Calculated properties

| formula | system | theory | remark | log10 of the barrier-crossing rate constant (k in s⁻¹) at 100 °C | log10 of the barrier-crossing rate constant (k in s⁻¹) at 200 °C | log10 of the barrier-crossing rate constant (k in s⁻¹) at 300 °C | log10 of the barrier-crossing rate constant (k in s⁻¹) at 400 °C |
|---|---|---|---|---|---|---|---|
| a-SiO2 (4.1 OH/nm²) | reaction O-H* + O-SnMe3* → (O)2SnMe2* + CH4 (later ligand exchange; following O-H* + SnMe4 → O-SnMe3* + CH4; the grafted Sn is bonded to one O of the surface), lateral cell size 1.45 nm² | transition-state theory on HSE06-D3(BJ)//r2SCAN+rVV10 with a CCSD(T) cluster correction | r2SCAN+rVV10 missed its lab check on barriers; may be largely strain; one patch of a glass that a learned potential made | -9.2 | -4.9 | -2.1 | -0.1 |